compound, symmetry, system, functional, remark, result, experimental value
Ti3InN4, Pm-3m, lattice fixed to that of Hf3InN4, PBEsol, -, density of states within about 0.2 eV of the Fermi level 0.603 states/eV per atom; largest spin moment on one atom 0.000 μB, -
TiPtSe4, P-3m1, -, GFN1-xTB (tight binding), doubtful: it relaxed to a cell whose proportions differ from the given one's by over 8%, density of states within about 0.2 eV of the Fermi level 0.836 states/eV per atom; elastic constant C11 69.06 GPa; elastic constant C12 81.44 GPa; elastic constant C13 49.95 GPa; elastic constant C33 118.0 GPa; elastic constant C44 -101.0 GPa, -
Ti2P2As3Cl3, Cm, -, rVV10, -, density of states within about 0.2 eV of the Fermi level 0.550 states/eV per atom, -
ReMoS3Se, P3m1, -, LDA, -, density of states within about 0.2 eV of the Fermi level 0.384 states/eV per atom, -
ZrW2MoN4, P3m1, +2% uniaxial strain along [11-20], LAK, -, density of states within about 0.2 eV of the Fermi level 0.362 states/eV per atom, -
L12 FePd3, Pm-3m, -, PBE, -, density of states within about 0.2 eV of the Fermi level 0.915 states/eV per atom; mean Fermi velocity 2.941 10⁵ m/s; spin polarisation near the Fermi level -50.33 %; largest spin moment on one atom 3.292 μB, "ordered moment = 2.7 μB (Cu3Au type, for Fe)"
CoVSe4, Cmmm, at a pressure of 2.5 GPa, AM05, -, density of states within about 0.2 eV of the Fermi level 0.797 states/eV per atom, -
NbMoTe4, -, two-dimensional (2D) nanosheet, PBE, -, density of states within about 0.2 eV of the Fermi level 0.721 states/eV per atom, -
PdNi3Sn4, Pm, +1% biaxial strain parallel to (100), LDA, -, "density of states within about 0.2 eV of the Fermi level 0.282 states/eV per atom; mean in-plane stress, positive in tension 0.925 GPa", -
TiReSe4, P-6m2, -, PBE+D3(BJ), -, density of states within about 0.2 eV of the Fermi level 0.678 states/eV per atom; spin polarisation near the Fermi level 23.72 %; largest spin moment on one atom 0.262 μB, -
VMoN2, P-3m1, -, rSCAN, -, density of states within about 0.2 eV of the Fermi level 0.472 states/eV per atom; mean Fermi velocity 4.935 10⁵ m/s, -
Zr2Ta3C5, R-3m, -, SCAN, -, density of states within about 0.2 eV of the Fermi level 0.252 states/eV per atom, -
Ag2CuIn, P3m1, at a pressure of 5 GPa, r2SCAN, -, density of states within about 0.2 eV of the Fermi level 0.256 states/eV per atom, -
HfZr2TiN4, Pmm2, +2% biaxial strain parallel to (001), SCAN, -, density of states within about 0.2 eV of the Fermi level 0.304 states/eV per atom, -
Y3Cu2, P63/m, -, PBEsol, -, density of states within about 0.2 eV of the Fermi level 1.171 states/eV per atom, -
VTaCN, P3m1, -, PBE, -, density of states within about 0.2 eV of the Fermi level 0.656 states/eV per atom; mean Fermi velocity 2.900 10⁵ m/s, -
Ca3Pb, Pm-3m, +1% biaxial strain parallel to (110), PBEsol, "doubtful: the average over energy may be far from the value at the Fermi level itself, and can even change the other way", density of states within about 0.2 eV of the Fermi level 0.703 states/eV per atom; mean Fermi velocity 1.716 10⁵ m/s, -
PtSSe, P-3m1, -, PBE, doubtful, density of states within about 0.2 eV of the Fermi level 0.159 states/eV per atom, -
ScNbSe3, R-3, -, revPBE, doubtful, density of states within about 0.2 eV of the Fermi level 0.566 states/eV per atom, -
Pd2CuSn, P-6m2, -, PBE, -, density of states within about 0.2 eV of the Fermi level 0.408 states/eV per atom; mean Fermi velocity 6.268 10⁵ m/s, -
Zr2CN, R-3m, +0.5% biaxial strain parallel to (0001), PW91, -, density of states within about 0.2 eV of the Fermi level 0.257 states/eV per atom; mean Fermi velocity 8.065 10⁵ m/s, -
β-LiPb, Pm-3m, "-3.6% strain along the [110] axis, no transverse cell relaxation", PBEsol, -, "density of states within about 0.2 eV of the Fermi level 0.334 states/eV per atom; mean Fermi velocity 13.94 10⁵ m/s; energy relative to the unstrained cell 6.484 meV/atom; uniaxial stress, positive in tension -2.582 GPa", -
TiTaGe2, Pmm2, -, PBEsol, -, density of states within about 0.2 eV of the Fermi level 0.449 states/eV per atom; mean Fermi velocity 6.078 10⁵ m/s, -
WNbTe4, -, two-dimensional (2D) nanosheet, rev-vdW-DF2, -, density of states within about 0.2 eV of the Fermi level 0.703 states/eV per atom; mean in-plane Young's modulus of the sheet 68.84 N/m, -
Pb2Si3C3Sn2, R3m, -, r2SCAN, -, density of states within about 0.2 eV of the Fermi level 0.206 states/eV per atom, -
FePtNi6, Pmm2, -, SCAN, -, density of states within about 0.2 eV of the Fermi level 0.961 states/eV per atom; spin polarisation near the Fermi level -68.76 %; largest spin moment on one atom 3.171 μB, -
DyYN2, P4/mmm, -, LDA, -, density of states within about 0.2 eV of the Fermi level 3.150 states/eV per atom; mean Fermi velocity 0.365 10⁵ m/s; spin polarisation near the Fermi level -98.62 %; largest spin moment on one atom 4.923 μB, -
CV2, P-3m1, -, PBE, -, density of states within about 0.2 eV of the Fermi level 0.518 states/eV per atom; mean Fermi velocity 2.236 10⁵ m/s, -
PtHgIn, P3m1, -1.2% biaxial strain parallel to (0001), rSCAN, -, density of states within about 0.2 eV of the Fermi level 0.373 states/eV per atom, -
SrCeCuO4, I4mm, at a pressure of 15 GPa, LAK, doubtful, density of states within about 0.2 eV of the Fermi level 0.477 states/eV per atom, -
NbC (niobium carbide), P63/mmc, -, PBEsol, -, density of states within about 0.2 eV of the Fermi level 0.471 states/eV per atom; mean Fermi velocity 4.916 10⁵ m/s; energy relative to the rocksalt structure 97.35 meV/atom, -
CoPtNi2Si4, Pm, "+1.6% uniaxial strain along [100], other dimensions held", PBE, -, "density of states within about 0.2 eV of the Fermi level 0.291 states/eV per atom; energy relative to the unstrained cell 2.565 meV/atom; uniaxial stress, positive in tension 4.172 GPa", -